First-principles data

We ran harmonic transition-state theory on r2SCAN+rVV10//rev-vdW-DF2 on the H-transfer step from adsorbed CH3CH2CH2C to the Pt(111) surface, CH3CH2CH2C* → CH3CH2CHC* + H* (remark: the same calculation in rev-vdW-DF2 missed its lab check on barriers) and found that its lg(k_fwd/s⁻¹) at 200 °C is 5.5, its lg(k_fwd/s⁻¹) at 300 °C is 6.9, its lg(k_fwd/s⁻¹) at 400 °C is 7.8 and its lg(k_rev/s⁻¹) at 300 °C, site-normalised, unit coverages is 5.4.
We ran harmonic transition-state theory on r2SCAN+rVV10//rev-vdW-DF2 on the reaction Ru(Me-amd)2(CO)* → Ru(Me-amd)2* + CO* on Al-terminated RuAl(100) (Me-amd: N,N'-dimethylacetamidinate) (remark: the same calculation in rev-vdW-DF2 missed its lab check on barriers) and found that its lg(k_fwd/s⁻¹) at 200 °C is -7.9, its lg(k_fwd/s⁻¹) at 300 °C is -4.1, its lg(k_fwd/s⁻¹) at 400 °C is -1.5 and its lg(k_rev/s⁻¹) at 300 °C, site-normalised, unit coverages is 9.2.
We ran harmonic transition-state theory on rev-vdW-DF2 on Rh(C2H4)(PF3)2* dissociation into Rh(PF3)2* and C2H4* on Rh(111) (remark: this method missed its lab check on barriers) and found that its lg(k_fwd/s⁻¹) at 200 °C is 8.1, its lg(k_fwd/s⁻¹) at 300 °C is 9.0, its lg(k_fwd/s⁻¹) at 400 °C is 9.7 and its lg(k_rev/s⁻¹) at 300 °C, site-normalised, unit coverages is 8.0.
We ran harmonic transition-state theory on r2SCAN+rVV10//rev-vdW-DF2 on the surface reaction C2H5* + O* ⟶ C2H4* + OH* on the Ru(10-11) slab (remark: the same calculation in rev-vdW-DF2 missed its lab check on barriers; a lower path, on which other bonds change too, may exist) and found that its log10 of the forward rate constant in s⁻¹ at 200 °C, per site at unit coverages is 1.4, its log10 of the forward rate constant in s⁻¹ at 300 °C, per site at unit coverages is 3.3, its log10 of the forward rate constant in s⁻¹ at 400 °C, per site at unit coverages is 4.7 and its lg(k_rev/s⁻¹) at 300 °C, site-normalised, unit coverages is 3.8.
We ran harmonic transition-state theory on rev-vdW-DF2 on the dissociation of Al(CH3CH(CH2)CH3)I2* into AlI2* and CH3CH(CH2)CH3* on Al-terminated γ-TiAl(110) (remark: this method missed its lab check on barriers; only an estimate, as no saddle converged) and found that its lg(k_fwd/s⁻¹) at 200 °C is 9.7, its lg(k_fwd/s⁻¹) at 300 °C is 10.1, its lg(k_fwd/s⁻¹) at 400 °C is 10.4, its lg(k_rev/s⁻¹) at 300 °C, site-normalised, unit coverages is 10.7 and its log10 of the reaction probability per gas-surface collision at 300 °C is 0.0.
When the reaction MoCp(CO)2(NO)* → MoCp(CO)2* + NO* on Mo(111) is calculated with harmonic transition-state theory on rev-vdW-DF2 (remark: this method missed its lab check on barriers; it probably has a faster way to split), the lg(k_fwd/s⁻¹) at 200 °C is 12.1, the lg(k_fwd/s⁻¹) at 300 °C is 12.2, the lg(k_fwd/s⁻¹) at 400 °C is 12.3, the lg(k_rev/s⁻¹) at 300 °C, site-normalised, unit coverages is 10.4 and the log10 of the reaction probability per gas-surface collision at 300 °C is 0.0.
We ran harmonic transition-state theory on rev-vdW-DF2 on the reaction C6H6* → cyclo[CCHCHCHCHCH]* + H* on Si-terminated C54-TiSi2(111) (remark: this method missed its lab check on barriers) and found that its lg(k_fwd/s⁻¹) at 200 °C is 2.1, its lg(k_fwd/s⁻¹) at 300 °C is 3.8, its lg(k_fwd/s⁻¹) at 400 °C is 5.0, its lg(k_rev/s⁻¹) at 300 °C, site-normalised, unit coverages is 3.9 and its log10 of the reaction probability per gas-surface collision at 300 °C is -7.5.
When the reaction SiH3CH3* → SiH2CH3* + H* on Ni-terminated δ-Ni2Si(100) (axes b < a < c) is calculated with harmonic transition-state theory on rev-vdW-DF2 (remark: this method missed its lab check on barriers; it probably has a faster way to split), the lg(k_fwd/s⁻¹) at 200 °C is 11.6, the lg(k_fwd/s⁻¹) at 300 °C is 11.9, the lg(k_fwd/s⁻¹) at 400 °C is 12.1, the lg(k_rev/s⁻¹) at 300 °C, site-normalised, unit coverages is 7.5 and the log10 of the reaction probability per gas-surface collision at 300 °C is 0.0.
When the reaction Al(CH3CH(CH2)CH3)2(N(CH3)2)* → Al(CH3CH(CH2)CH3)(N(CH3)2)* + CH3CH(CH2)CH3* on Al-terminated Al3Ti(110) is calculated with harmonic transition-state theory on rev-vdW-DF2 (remark: this method missed its lab check on barriers), the lg(k_fwd/s⁻¹) at 200 °C is 11.3, the lg(k_fwd/s⁻¹) at 300 °C is 11.5, the lg(k_fwd/s⁻¹) at 400 °C is 11.6, the lg(k_rev/s⁻¹) at 300 °C, site-normalised, unit coverages is 7.8 and the log10 of the reaction probability per gas-surface collision at 300 °C is 0.0.
When the surface reaction W(CH3)2* + O* ⟶ W(CH2)(CH3)* + OH* on the W(110) slab is calculated with harmonic transition-state theory on rev-vdW-DF2 (remark: this method missed its lab check on barriers), the log10 of the forward rate constant in s⁻¹ at 200 °C, per site at unit coverages is -0.3, the log10 of the forward rate constant in s⁻¹ at 300 °C, per site at unit coverages is 2.0, the log10 of the forward rate constant in s⁻¹ at 400 °C, per site at unit coverages is 3.7 and the lg(k_rev/s⁻¹) at 300 °C, site-normalised, unit coverages is 11.1.
When the surface reaction CH3CH2CHCH2* → CH3CH2CHCH* + H* on the Si-terminated PtSi(011) surface (axes b < a < c) is calculated with harmonic transition-state theory on rev-vdW-DF2 (remark: this method missed its lab check on barriers), the lg(k_fwd/s⁻¹) at 200 °C is -2.5, the lg(k_fwd/s⁻¹) at 300 °C is 0.2, the lg(k_fwd/s⁻¹) at 400 °C is 2.2, the lg(k_rev/s⁻¹) at 300 °C, site-normalised, unit coverages is 0.8 and the log10 of the reaction probability per gas-surface collision at 300 °C is -2.5.
When cyclo[CH2CHCHCHCHCH]* → C6H6* + H* on Cu(111) is calculated with harmonic transition-state theory on optB88-vdW//rev-vdW-DF2 (remark: the same calculation in rev-vdW-DF2 missed its lab check on barriers), the lg(k_fwd/s⁻¹) at 200 °C is 9.8, the lg(k_fwd/s⁻¹) at 300 °C is 10.6, the lg(k_fwd/s⁻¹) at 400 °C is 11.2 and the lg(k_rev/s⁻¹) at 300 °C, site-normalised, unit coverages is 3.1.
We ran harmonic transition-state theory on optB88-vdW//rev-vdW-DF2 on Mo(PF3)2* dissociation to Mo(PF3)* and PF3* on the silicon-terminated hexagonal MoSi2(10-11) surface (remark: the same calculation in rev-vdW-DF2 missed its lab check on barriers; only an estimate, as no saddle converged) and found that its lg(k_fwd/s⁻¹) at 200 °C is -0.2, its lg(k_fwd/s⁻¹) at 300 °C is 2.2, its lg(k_fwd/s⁻¹) at 400 °C is 3.9 and its lg(k_rev/s⁻¹) at 300 °C, site-normalised, unit coverages is 6.5.
When the RhAl(110) surface reaction H2O(ad) + O(ad) → 2 OH(ad) (Al/Rh termination) is calculated with harmonic transition-state theory on RPBE//rev-vdW-DF2, the log10 of the forward rate constant in s⁻¹ at 200 °C, per site at unit coverages is 8.7, the log10 of the forward rate constant in s⁻¹ at 300 °C, per site at unit coverages is 9.2, the log10 of the forward rate constant in s⁻¹ at 400 °C, per site at unit coverages is 9.6 and the lg(k_rev/s⁻¹) at 300 °C, site-normalised, unit coverages is 9.1.
We ran harmonic transition-state theory on rev-vdW-DF2 on the reaction SiIOH* → OH* + SiI* on Si-terminated tetragonal WSi2(112) (remark: this method missed its lab check on barriers) and found that its lg(k_fwd/s⁻¹) at 200 °C is 8.4, its lg(k_fwd/s⁻¹) at 300 °C is 9.1, its lg(k_fwd/s⁻¹) at 400 °C is 9.6 and its lg(k_rev/s⁻¹) at 300 °C, site-normalised, unit coverages is 6.8.
We ran harmonic transition-state theory on RPBE//rev-vdW-DF2 on SiFI2(ads) → SiFI(ads) + I(ads) on Si-terminated TaSi2(10-12) and found that its lg(k_fwd/s⁻¹) at 200 °C is 11.3, its lg(k_fwd/s⁻¹) at 300 °C is 11.5 and its lg(k_fwd/s⁻¹) at 400 °C is 11.7.
When MoO2I(ads) → MoO2(ads) + I(ads) on Si-terminated Mo3Si(110) is calculated with harmonic transition-state theory on r2SCAN+rVV10//rev-vdW-DF2 (remark: the same calculation in rev-vdW-DF2 missed its lab check on barriers; the saddle is mainly another motion than the bond's breaking), the lg(k_fwd/s⁻¹) at 200 °C is 7.8, the lg(k_fwd/s⁻¹) at 300 °C is 8.7, the lg(k_fwd/s⁻¹) at 400 °C is 9.4 and the lg(k_rev/s⁻¹) at 300 °C, site-normalised, unit coverages is 9.0.
When CH2CO* dissociation into CH2* and CO* on Ir(211) is calculated with harmonic transition-state theory on optB88-vdW//rev-vdW-DF2 (remark: the same calculation in rev-vdW-DF2 missed its lab check on barriers; the saddle is mainly another motion than the bond's breaking), the lg(k_fwd/s⁻¹) at 200 °C is 12.1, the lg(k_fwd/s⁻¹) at 300 °C is 12.2, the lg(k_fwd/s⁻¹) at 400 °C is 12.2, the lg(k_rev/s⁻¹) at 300 °C, site-normalised, unit coverages is 0.3 and the log10 of the reaction probability per gas-surface collision at 300 °C is 0.0.
We ran harmonic transition-state theory on rev-vdW-DF2 on the elementary step CH3O* → HCHO* + H* at the Al/Ni-terminated (110) surface of NiAl (remark: this method missed its lab check on barriers) and found that its lg(k_fwd/s⁻¹) at 200 °C is 0.5, its lg(k_fwd/s⁻¹) at 300 °C is 2.5, its lg(k_fwd/s⁻¹) at 400 °C is 4.0 and its lg(k_rev/s⁻¹) at 300 °C, site-normalised, unit coverages is 7.5.
We ran harmonic transition-state theory on RPBE//rev-vdW-DF2 on the reaction Ta((CH3)3CNH)(NH2)* + H* → Ta(NH2)* + (CH3)3CNH2* on N-terminated ε-TaN(10-11) and found that its log10 of the forward rate constant in s⁻¹ at 200 °C, per site at unit coverages is -7.8, its log10 of the forward rate constant in s⁻¹ at 300 °C, per site at unit coverages is -4.0, its log10 of the forward rate constant in s⁻¹ at 400 °C, per site at unit coverages is -1.3 and its lg(k_rev/s⁻¹) at 300 °C, site-normalised, unit coverages is 4.4.
We ran harmonic transition-state theory on RPBE//rev-vdW-DF2 on the elementary step CH3C* → CH3* + C* on IrAl(110) with mixed Al/Ir termination and found that its lg(k_fwd/s⁻¹) at 200 °C is -9.1, its lg(k_fwd/s⁻¹) at 300 °C is -5.3, its lg(k_fwd/s⁻¹) at 400 °C is -2.6 and its lg(k_rev/s⁻¹) at 300 °C, site-normalised, unit coverages is 6.9.
When the reaction CH2N* → CH2* + N* on Ni(111) is calculated with harmonic transition-state theory on rev-vdW-DF2 (remark: this method missed its lab check on barriers), the lg(k_fwd/s⁻¹) at 200 °C is -1.4, the lg(k_fwd/s⁻¹) at 300 °C is 1.1, the lg(k_fwd/s⁻¹) at 400 °C is 2.9 and the lg(k_rev/s⁻¹) at 300 °C, site-normalised, unit coverages is 3.1.
When Ti(NH2)Cl3(ads) → TiCl3(ads) + NH2(ads) on mixed-terminated (N/Ti) TiN(100) is calculated with harmonic transition-state theory on r2SCAN+rVV10//rev-vdW-DF2 (remark: the same calculation in rev-vdW-DF2 missed its lab check on barriers), the lg(k_fwd/s⁻¹) at 200 °C is -6.0, the lg(k_fwd/s⁻¹) at 300 °C is -2.5, the lg(k_fwd/s⁻¹) at 400 °C is 0.0 and the lg(k_rev/s⁻¹) at 300 °C, site-normalised, unit coverages is 10.0.
When the reaction Al(Me-amd)Cl* → AlCl* + Me-amd* on Al-terminated θ-CuAl2(001) (Me-amd: N,N'-dimethylacetamidinate) is calculated with harmonic transition-state theory on optB88-vdW//rev-vdW-DF2 (remark: the same calculation in rev-vdW-DF2 missed its lab check on barriers; the saddle has no imaginary mode on a rigid slab), the lg(k_fwd/s⁻¹) at 200 °C is 7.5, the lg(k_fwd/s⁻¹) at 300 °C is 8.7, the lg(k_fwd/s⁻¹) at 400 °C is 9.5 and the lg(k_rev/s⁻¹) at 300 °C, site-normalised, unit coverages is 11.5.
When Me-amd* + SiI3* formation from SiI3N(C(CH3)(NCH3))(CH3)* on (111)-oriented, Si-terminated CoSi2 (Me-amd: N,N'-dimethylacetamidinate) is calculated with harmonic transition-state theory on rev-vdW-DF2 (remark: this method missed its lab check on barriers; a lower, chelated state may have been missed; only an estimate, as no saddle converged), the lg(k_fwd/s⁻¹) at 200 °C is 6.8, the lg(k_fwd/s⁻¹) at 300 °C is 7.9 and the lg(k_fwd/s⁻¹) at 400 °C is 8.6.
We ran harmonic transition-state theory on optB88-vdW//rev-vdW-DF2 on the reaction SiH* → H* + Si* on Si-terminated MnP-type RhSi(011) (axes b < a < c) (remark: the same calculation in rev-vdW-DF2 missed its lab check on barriers) and found that its lg(k_fwd/s⁻¹) at 200 °C is 9.4, its lg(k_fwd/s⁻¹) at 300 °C is 10.1, its lg(k_fwd/s⁻¹) at 400 °C is 10.5 and its lg(k_rev/s⁻¹) at 300 °C, site-normalised, unit coverages is 7.7.
We ran harmonic transition-state theory on r2SCAN+rVV10//rev-vdW-DF2 on the reaction Ru(C6H6)(chd)* → Ru(cyclo[CCHCHCHCHCH])(chd)* + H* on Ru/Si-terminated CsCl-type RuSi(110) (chd: 1,3-cyclohexadiene) (remark: the same calculation in rev-vdW-DF2 missed its lab check on barriers; the barrier may be too low, as DFT didn't follow the whole path) and found that its lg(k_fwd/s⁻¹) at 200 °C is 8.0, its lg(k_fwd/s⁻¹) at 300 °C is 8.7, its lg(k_fwd/s⁻¹) at 400 °C is 9.3, its lg(k_rev/s⁻¹) at 300 °C, site-normalised, unit coverages is -4.1 and its log10 of the reaction probability per gas-surface collision at 300 °C is -0.6.
We ran harmonic transition-state theory on r2SCAN+rVV10//rev-vdW-DF2 on the reaction Al(C2H5)Cl* → Al(C2H5)* + Cl* on Al/Sc-terminated Al3Sc(111) (remark: the same calculation in rev-vdW-DF2 missed its lab check on barriers) and found that its lg(k_fwd/s⁻¹) at 200 °C is 10.5, its lg(k_fwd/s⁻¹) at 300 °C is 10.9, its lg(k_fwd/s⁻¹) at 400 °C is 11.2 and its lg(k_rev/s⁻¹) at 300 °C, site-normalised, unit coverages is 10.8.
We ran harmonic transition-state theory on RPBE//rev-vdW-DF2 on cyclo[CH2CH2CH2CH2CH2]* + * → cyclo[CH2CH2CH2CH2CH]* + H* on HfN(100) (Hf/N-terminated) (remark: the program warned about an electronic state; the reactant is unbound in this method, so this means little) and found that its lg(k_fwd/s⁻¹) at 200 °C is -1.0, its lg(k_fwd/s⁻¹) at 300 °C is 1.3 and its lg(k_fwd/s⁻¹) at 400 °C is 2.9.
When Cl loss from SiHCl3* to give SiHCl2* and Cl* on the Si-terminated (210) facet of TiSi (axis convention b < c < a) is calculated with harmonic transition-state theory on optB88-vdW//rev-vdW-DF2 (remark: the same calculation in rev-vdW-DF2 missed its lab check on barriers; the barrier may be too low, as DFT didn't follow the whole path), the lg(k_fwd/s⁻¹) at 200 °C is 10.8, the lg(k_fwd/s⁻¹) at 300 °C is 11.1, the lg(k_fwd/s⁻¹) at 400 °C is 11.3, the lg(k_rev/s⁻¹) at 300 °C, site-normalised, unit coverages is 4.3 and the log10 of the reaction probability per gas-surface collision at 300 °C is 0.0.